DFT results

Q: What does r2SCAN+U give for Sr16TiV7O32 [P4/mmm] (remark: the magnetic order is undecided)?
A: The net magnetization is 0.02 Bohr magnetons per atom.

Task: estimate the DFT-r2SCAN result for cubic TiS2 [Fd-3m].
Answer: net magnetization 0.00 Bohr magnetons per atom

Task: estimate the DFT-HSE06 result for delafossite copper aluminum dioxide [R3̄m].
Answer: net magnetization 0.00 Bohr magnetons per atom

Task: estimate the DFT-r2SCAN result for ordered Hg₀.₇₅Zn₀.₂₅Te [I4̄2m].
Answer: net magnetization 0.00 Bohr magnetons per atom

Task: estimate the DFT-r2SCAN result for ordered Sr₀.₇₅Ca₀.₂₅O [Pm3̄m].
Answer: net magnetization 0.00 Bohr magnetons per atom

Task: estimate the DFT-r2SCAN result for Ta₃₁MnLi₃₂O₆₄ [P6̄m2] (remark: the magnetic order is undecided).
Answer: net magnetization 0.02 Bohr magnetons per atom

Task: estimate the DFT-r2SCAN result for Bi₅MnZr₈Hf₂ [I422].
Answer: net magnetization 0.00 Bohr magnetons per atom

Task: estimate the DFT-r2SCAN result for HgAg₂SiSe₃S [P1].
Answer: net magnetization 0.00 Bohr magnetons per atom

Task: estimate the DFT-r2SCAN result for RbLa2Se3 [P63/mmc].
Answer: net magnetization 0.00 Bohr magnetons per atom

Q: What does DFT-HSE06 give for GaNaP [C2/m]?
A: The net magnetization is 0.00 Bohr magnetons per atom.

Task: estimate the DFT-HSE06 result for ZnSr₂TeO₆ [P2₁/c].
Answer: net magnetization 0.00 Bohr magnetons per atom

Q: What does DFT-r2SCAN give for Au₂PdLiO₄ [P4₂/mmc]?
A: The net magnetization is 0.00 Bohr magnetons per atom.